First-principles data

Calculations on the adsorbed product of the step MoCl4* → MoCl3* + Cl* (earlier: MoCl5 dissociates at its bond to Cl) on clean (0001) surface of ruthenium (surface coverage 0.99 nm⁻²) with r2SCAN on r2SCAN+rVV10 geometries (remark: the product may have lower forms) yield a Φ (with adsorbate) of 4.81 eV.